Relaxed structures from a DFT study of the reaction GeH3SiH3(g) → GeH3* + SiH3* (dissociative adsorption) at two bonded surface atoms (bare Ge and bare Ge) on otherwise H-covered Ge(110)

They can include metastable forms and reference structures, such as a clean host or a free molecule. Learned potentials proposed many of the starting structures, and made any amorphous part.

A slab (Ge61H28Si), relaxed in r2SCAN+rVV10 with the first 24 atoms held:
90
Lattice="12.0007 0 0 0 11.3144 0 0 0 27.5" pbc="T T F"
H 0 0.889 6
H 4 0.889 6
H 8.001 0.889 6
H 2 3.354 6
H 6 3.354 6
H 10.001 3.354 6
H 0 6.546 6
H 4 6.546 6
H 8.001 6.546 6
H 2 9.011 6
H 6 9.011 6
H 10.001 9.011 6
Ge 0 0 7.257
Ge 4 0 7.257
Ge 8.001 0 7.257
Ge 2 4.243 7.257
Ge 6 4.243 7.257
Ge 10.001 4.243 7.257
Ge 0 5.657 7.257
Ge 4 5.657 7.257
Ge 8.001 5.657 7.257
Ge 2 9.9 7.257
Ge 6 9.9 7.257
Ge 10.001 9.9 7.257
Ge 4.005 1.414 9.236
Ge 7.994 1.413 9.24
Ge 11.998 1.414 9.237
Ge 1.999 2.818 9.227
Ge 6 2.832 9.236
Ge 9.997 2.826 9.237
Ge 0.001 7.076 9.233
Ge 4.002 7.071 9.244
Ge 8.001 7.073 9.237
Ge 2.003 8.485 9.236
Ge 6.001 8.483 9.235
Ge 10 8.487 9.237
Ge 0.007 0 11.23
Ge 7.989 0 11.236
Ge 5.996 4.243 11.228
Ge 9.997 4.247 11.223
Ge 2.008 4.257 11.204
Ge 7.995 5.66 11.229
Ge 11.999 5.662 11.224
Ge 2.007 9.896 11.231
Ge 5.995 9.878 11.24
Ge 9.997 9.908 11.226
Ge 4.007 11.308 11.223
Ge 4.005 5.671 11.253
Ge 4.032 1.413 13.211
Ge 7.987 1.425 13.225
Ge 11.995 1.422 13.223
Ge 2.02 2.806 13.193
Ge 9.997 2.829 13.212
Ge 6.003 2.865 13.242
Ge 7.993 7.06 13.232
Ge 11.998 7.104 13.2
Ge 5.971 8.447 13.232
Ge 2.021 8.482 13.224
Ge 9.979 8.49 13.213
Ge 3.97 6.994 13.321
Ge 2.189 4.546 14.904
Ge 5.913 4.321 15.2
Ge 10.009 4.256 15.18
Ge 0.016 5.639 15.159
Ge 7.987 5.617 15.197
Ge 2.001 9.921 15.195
Ge 5.999 9.899 15.19
Ge 9.992 9.916 15.184
Ge 4.009 11.298 15.184
Ge 7.991 11.298 15.188
Ge 11.995 11.297 15.187
Ge 4.07 5.953 15.625
H 2.023 3.194 16.347
H 4.029 0.89 16.433
H 11.971 0.881 16.442
H 6.027 3.364 16.413
H 10.045 3.36 16.436
H 0.071 6.529 16.418
H 8.031 6.534 16.438
H 10.002 9.022 16.44
H 7.988 0.867 16.452
H 1.999 9.036 16.456
H 5.996 9.028 16.46
Ge 1.792 3.031 17.902
H 0.298 3.272 18.086
H 2.116 1.566 18.169
H 4.562 4.472 18.571
H 2.639 5.936 18.935
Si 3.171 4.562 19.071
H 3.127 4.148 20.497

A slab (Ge61H28Si), relaxed in r2SCAN+rVV10 with the first 24 atoms held:
90
Lattice="12.0007 0 0 0 11.3144 0 0 0 27.5" pbc="T T F"
H 0 0.889 6
H 4 0.889 6
H 8.001 0.889 6
H 2 3.354 6
H 6 3.354 6
H 10.001 3.354 6
H 0 6.546 6
H 4 6.546 6
H 8.001 6.546 6
H 2 9.011 6
H 6 9.011 6
H 10.001 9.011 6
Ge 0 0 7.257
Ge 4 0 7.257
Ge 8.001 0 7.257
Ge 2 4.243 7.257
Ge 6 4.243 7.257
Ge 10.001 4.243 7.257
Ge 0 5.657 7.257
Ge 4 5.657 7.257
Ge 8.001 5.657 7.257
Ge 2 9.9 7.257
Ge 6 9.9 7.257
Ge 10.001 9.9 7.257
Ge 4.005 1.413 9.236
Ge 7.993 1.411 9.241
Ge 11.997 1.413 9.237
Ge 1.998 2.817 9.226
Ge 5.999 2.832 9.237
Ge 9.996 2.825 9.236
Ge 0 7.077 9.233
Ge 4.001 7.071 9.244
Ge 8.001 7.073 9.237
Ge 2.003 8.485 9.237
Ge 6 8.483 9.236
Ge 10 8.488 9.238
Ge 0.008 0.001 11.231
Ge 5.995 4.243 11.229
Ge 9.996 4.247 11.222
Ge 2.007 4.256 11.201
Ge 7.994 5.661 11.229
Ge 11.999 5.662 11.224
Ge 2.007 9.896 11.231
Ge 5.993 9.876 11.242
Ge 9.998 9.908 11.228
Ge 4.007 11.308 11.225
Ge 7.989 11.313 11.239
Ge 4.003 5.67 11.252
Ge 4.032 1.414 13.212
Ge 7.987 1.425 13.227
Ge 11.996 1.425 13.223
Ge 2.022 2.81 13.193
Ge 9.997 2.829 13.21
Ge 6.003 2.865 13.242
Ge 7.991 7.059 13.234
Ge 11.996 7.102 13.201
Ge 5.967 8.444 13.237
Ge 2.017 8.483 13.226
Ge 9.977 8.489 13.215
Ge 3.962 6.99 13.322
Ge 2.2 4.56 14.89
Ge 5.917 4.32 15.201
Ge 10.011 4.255 15.179
Ge 0.021 5.636 15.162
Ge 7.99 5.617 15.198
Ge 1.999 9.922 15.196
Ge 5.996 9.9 15.192
Ge 9.991 9.918 15.185
Ge 4.006 11.3 15.186
Ge 7.99 11.298 15.19
Ge 11.994 11.299 15.185
Ge 4.075 5.952 15.637
H 4.024 0.891 16.436
H 11.97 0.883 16.441
H 2.038 3.109 16.374
H 6.03 3.364 16.415
H 10.042 3.358 16.432
H 0.075 6.528 16.419
H 8.033 6.535 16.437
H 10.005 9.024 16.441
H 7.986 0.867 16.453
H 1.995 9.036 16.456
H 5.994 9.031 16.464
Si 1.706 2.983 17.855
H 0.256 3.266 17.976
H 1.987 1.572 18.215
H 4.485 4.414 18.681
H 2.525 5.927 18.929
Ge 3.025 4.501 19.099
H 2.911 4.11 20.57

A slab (Ge61H28Si), relaxed in r2SCAN+rVV10 with the first 24 atoms held:
90
Lattice="12.0007 0 0 0 11.3144 0 0 0 27.5" pbc="T T F"
H 0 0.889 6
H 4 0.889 6
H 8.001 0.889 6
H 2 3.354 6
H 6 3.354 6
H 10.001 3.354 6
H 0 6.546 6
H 4 6.546 6
H 8.001 6.546 6
H 2 9.011 6
H 6 9.011 6
H 10.001 9.011 6
Ge 0 0 7.257
Ge 4 0 7.257
Ge 8.001 0 7.257
Ge 2 4.243 7.257
Ge 6 4.243 7.257
Ge 10.001 4.243 7.257
Ge 0 5.657 7.257
Ge 4 5.657 7.257
Ge 8.001 5.657 7.257
Ge 2 9.9 7.257
Ge 6 9.9 7.257
Ge 10.001 9.9 7.257
Ge 0 1.416 9.236
Ge 4.007 1.416 9.235
Ge 7.994 1.414 9.238
Ge 2.002 2.822 9.233
Ge 6.001 2.834 9.237
Ge 9.998 2.826 9.236
Ge 0.003 7.079 9.226
Ge 4.002 7.07 9.246
Ge 8.002 7.074 9.236
Ge 2.006 8.486 9.236
Ge 6.001 8.484 9.237
Ge 10.001 8.488 9.237
Ge 0.01 0.004 11.23
Ge 4.009 0.003 11.227
Ge 7.99 0.005 11.236
Ge 5.999 4.244 11.229
Ge 9.998 4.246 11.223
Ge 2.011 4.259 11.216
Ge -0.001 5.66 11.21
Ge 7.998 5.662 11.228
Ge 2.012 9.903 11.226
Ge 5.996 9.884 11.24
Ge 9.998 9.917 11.221
Ge 4.009 5.673 11.26
Ge 4.033 1.419 13.22
Ge 7.99 1.429 13.226
Ge 11.996 1.422 13.228
Ge 2.018 2.81 13.214
Ge 10 2.832 13.216
Ge 6.006 2.869 13.243
Ge 8 7.068 13.227
Ge 11.997 7.119 13.164
Ge 2.025 8.483 13.212
Ge 5.979 8.455 13.233
Ge 9.981 8.504 13.207
Ge 3.98 7.004 13.324
Ge 2.172 4.575 14.908
Ge -0.001 5.677 15.125
Ge 5.923 4.332 15.197
Ge 10.015 4.271 15.176
Ge 7.993 5.63 15.193
Ge 2 9.912 15.184
Ge 6.007 9.902 15.192
Ge 9.996 9.921 15.187
Ge 0.002 11.297 15.19
Ge 4.007 11.286 15.181
Ge 7.996 11.304 15.191
Ge 4.076 5.961 15.629
H 0.001 0.881 16.445
H 4.007 0.865 16.438
H 6.062 3.378 16.409
H 10.089 3.402 16.449
H 8.037 6.548 16.433
H 0.027 6.594 16.363
H 1.997 9.024 16.444
H 10.002 9.02 16.437
H 7.994 0.876 16.452
H 1.822 3.407 16.473
H 6.007 9.027 16.461
H 3.915 2.942 17.659
Ge 2.469 3.333 17.919
H 1.507 6.388 18.162
H 1.723 2.164 18.561
Si 2.216 5.42 19.025
H 3.555 5.929 19.4
H 1.422 5.167 20.254

A slab (Ge61H28Si), relaxed in r2SCAN+rVV10 with the first 24 atoms held:
90
Lattice="12.0007 0 0 0 11.3144 0 0 0 27.5" pbc="T T F"
H 0 0.889 6
H 4 0.889 6
H 8.001 0.889 6
H 2 3.354 6
H 6 3.354 6
H 10.001 3.354 6
H 0 6.546 6
H 4 6.546 6
H 8.001 6.546 6
H 2 9.011 6
H 6 9.011 6
H 10.001 9.011 6
Ge 0 0 7.257
Ge 4 0 7.257
Ge 8.001 0 7.257
Ge 2 4.243 7.257
Ge 6 4.243 7.257
Ge 10.001 4.243 7.257
Ge 0 5.657 7.257
Ge 4 5.657 7.257
Ge 8.001 5.657 7.257
Ge 2 9.9 7.257
Ge 6 9.9 7.257
Ge 10.001 9.9 7.257
Ge 0.001 1.417 9.234
Ge 3.999 1.415 9.237
Ge 7.999 1.419 9.234
Ge 2.002 2.83 9.243
Ge 5.996 2.829 9.236
Ge 10.002 2.828 9.234
Ge 0.004 7.072 9.235
Ge 3.998 7.069 9.243
Ge 7.998 7.073 9.234
Ge 2.001 8.485 9.237
Ge 5.998 8.483 9.234
Ge 10.001 8.481 9.233
Ge 8.001 0.001 11.221
Ge 11.998 -0.001 11.221
Ge 2.003 4.236 11.247
Ge 5.993 4.241 11.229
Ge 10.004 4.249 11.219
Ge 0.007 5.659 11.228
Ge 3.996 5.664 11.248
Ge 7.997 5.65 11.219
Ge 1.999 9.901 11.229
Ge 6.001 9.899 11.222
Ge 9.998 9.897 11.221
Ge 4 11.313 11.228
Ge 4.006 1.396 13.234
Ge 8.008 1.426 13.205
Ge 11.988 1.416 13.209
Ge 2 2.807 13.241
Ge 5.998 2.822 13.218
Ge 10.001 2.843 13.212
Ge 0.002 7.078 13.218
Ge 3.996 7.092 13.245
Ge 8 7.056 13.212
Ge 1.994 8.505 13.236
Ge 6.012 8.48 13.21
Ge 9.993 8.474 13.206
Ge 8.015 0 15.169
Ge 2.005 4.229 15.223
Ge 5.984 4.258 15.184
Ge 10.007 4.264 15.191
Ge 0.015 5.641 15.181
Ge 7.994 5.634 15.192
Ge 3.987 5.658 15.22
Ge 1.979 9.944 15.212
Ge 6.04 9.91 15.173
Ge 9.989 9.9 15.171
Ge 4.027 11.271 15.208
Ge 11.964 11.304 15.175
H 8.016 0.884 16.43
H 11.885 0.884 16.424
H 5.979 3.37 16.444
H 10.014 3.357 16.438
H 0.018 6.528 16.442
H 7.988 6.54 16.439
H 6.118 9.02 16.425
H 9.985 9.015 16.433
H 4.096 0.86 16.453
H 1.916 9.039 16.456
H 1.953 1.674 17.288
Si 2.026 3.151 17.361
Ge 3.927 6.744 17.4
H 4.122 8.253 17.359
H 2.569 6.453 18.042
H 3.284 3.525 18.062
H 0.87 3.648 18.154
H 5.02 6.133 18.276

A slab (Ge61H28Si), relaxed in r2SCAN+rVV10 with the first 24 atoms held:
90
Lattice="12.0007 0 0 0 11.3144 0 0 0 27.5" pbc="T T F"
H 0 0.889 6
H 4 0.889 6
H 8.001 0.889 6
H 2 3.354 6
H 6 3.354 6
H 10.001 3.354 6
H 0 6.546 6
H 4 6.546 6
H 8.001 6.546 6
H 2 9.011 6
H 6 9.011 6
H 10.001 9.011 6
Ge 0 0 7.257
Ge 4 0 7.257
Ge 8.001 0 7.257
Ge 2 4.243 7.257
Ge 6 4.243 7.257
Ge 10.001 4.243 7.257
Ge 0 5.657 7.257
Ge 4 5.657 7.257
Ge 8.001 5.657 7.257
Ge 2 9.9 7.257
Ge 6 9.9 7.257
Ge 10.001 9.9 7.257
Ge 0.002 1.418 9.233
Ge 4 1.415 9.237
Ge 8.001 1.42 9.233
Ge 2.003 2.83 9.243
Ge 5.997 2.829 9.235
Ge 10.003 2.828 9.234
Ge 0.005 7.071 9.236
Ge 3.999 7.07 9.242
Ge 7.999 7.073 9.234
Ge 2.002 8.485 9.237
Ge 6 8.483 9.233
Ge 10.003 8.481 9.233
Ge 0 0 11.22
Ge 8.004 0.002 11.219
Ge 2.005 4.237 11.247
Ge 5.994 4.241 11.228
Ge 10.004 4.251 11.219
Ge 0.008 5.659 11.229
Ge 3.998 5.665 11.247
Ge 7.997 5.652 11.219
Ge 2.001 9.901 11.227
Ge 6.004 9.901 11.22
Ge 10.001 9.898 11.22
Ge 4.002 11.313 11.227
Ge 4.007 1.396 13.232
Ge 8.01 1.425 13.203
Ge 11.99 1.42 13.207
Ge 2.004 2.808 13.241
Ge 6.001 2.821 13.215
Ge 10.002 2.844 13.211
Ge 0.005 7.077 13.218
Ge 4.001 7.096 13.241
Ge 8.002 7.058 13.212
Ge 1.996 8.505 13.233
Ge 6.015 8.485 13.21
Ge 9.996 8.473 13.204
Ge 8.014 0.001 15.17
Ge 2.014 4.231 15.224
Ge 5.99 4.257 15.18
Ge 10.011 4.265 15.19
Ge 0.021 5.639 15.182
Ge 7.998 5.636 15.19
Ge 3.995 5.66 15.214
Ge 1.974 9.945 15.206
Ge 6.037 9.914 15.176
Ge 9.988 9.9 15.169
Ge 4.021 11.273 15.208
Ge 11.962 11.306 15.17
H 8.02 0.887 16.43
H 11.884 0.881 16.422
H 5.987 3.369 16.44
H 10.017 3.359 16.438
H 0.025 6.528 16.443
H 7.991 6.54 16.438
H 6.116 9.022 16.427
H 9.988 9.017 16.431
H 4.077 0.864 16.453
H 1.91 9.044 16.452
H 1.86 1.707 17.33
H 4.07 8.265 17.34
Si 2.092 3.169 17.369
Ge 3.958 6.748 17.393
H 3.432 3.42 17.962
H 2.644 6.39 18.09
H 1.06 3.793 18.238
H 5.113 6.202 18.23

A slab (Ge61H28Si), relaxed in r2SCAN+rVV10 with the first 24 atoms held:
90
Lattice="12.0007 0 0 0 11.3144 0 0 0 27.5" pbc="T T F"
H 0 0.889 6
H 4 0.889 6
H 8.001 0.889 6
H 2 3.354 6
H 6 3.354 6
H 10.001 3.354 6
H 0 6.546 6
H 4 6.546 6
H 8.001 6.546 6
H 2 9.011 6
H 6 9.011 6
H 10.001 9.011 6
Ge 0 0 7.257
Ge 4 0 7.257
Ge 8.001 0 7.257
Ge 2 4.243 7.257
Ge 6 4.243 7.257
Ge 10.001 4.243 7.257
Ge 0 5.657 7.257
Ge 4 5.657 7.257
Ge 8.001 5.657 7.257
Ge 2 9.9 7.257
Ge 6 9.9 7.257
Ge 10.001 9.9 7.257
Ge 0.001 1.417 9.234
Ge 3.998 1.415 9.235
Ge 8 1.418 9.234
Ge 2.002 2.832 9.244
Ge 5.996 2.828 9.234
Ge 10.002 2.828 9.235
Ge 0.003 7.072 9.236
Ge 3.998 7.069 9.246
Ge 7.999 7.074 9.233
Ge 2.001 8.484 9.237
Ge 5.998 8.483 9.234
Ge 10.002 8.481 9.232
Ge -0.001 -0.001 11.222
Ge 2 4.241 11.248
Ge 5.994 4.243 11.224
Ge 10.001 4.251 11.221
Ge 0.004 5.66 11.229
Ge 7.994 5.653 11.219
Ge 1.999 9.898 11.229
Ge 6.002 9.899 11.223
Ge 10.002 9.894 11.221
Ge 3.999 11.311 11.223
Ge 8.004 11.312 11.22
Ge 3.997 5.665 11.256
Ge 4.003 1.409 13.215
Ge 8.01 1.422 13.203
Ge 11.988 1.416 13.212
Ge 2 2.813 13.241
Ge 6.004 2.82 13.207
Ge 10.002 2.842 13.212
Ge 0.004 7.068 13.225
Ge 7.994 7.058 13.213
Ge 1.992 8.499 13.235
Ge 6.009 8.492 13.22
Ge 9.992 8.464 13.204
Ge 4.001 7.095 13.256
Ge 8.009 0.001 15.172
Ge 2.018 4.222 15.235
Ge 5.995 4.246 15.175
Ge 10.009 4.261 15.193
Ge 0.023 5.63 15.194
Ge 7.996 5.632 15.188
Ge 4.002 5.652 15.23
Ge 1.976 9.948 15.198
Ge 6.015 9.938 15.176
Ge 9.976 9.889 15.166
Ge 4.002 11.299 15.188
Ge 11.951 11.291 15.169
H 4.034 0.887 16.436
H 8.027 0.889 16.431
H 11.863 0.858 16.422
H 6.004 3.351 16.43
H 10.008 3.353 16.439
H 7.985 6.535 16.437
H 9.974 9.008 16.429
H 6.054 9.061 16.437
H 0.024 6.523 16.451
H 1.957 9.059 16.454
H 1.516 1.816 17.422
Si 2.156 3.15 17.37
Ge 4.043 6.63 17.456
H 3.584 3.008 17.75
H 5.256 7.522 17.684
H 2.774 7.415 17.77
H 1.487 4.045 18.352
H 4.133 5.452 18.426
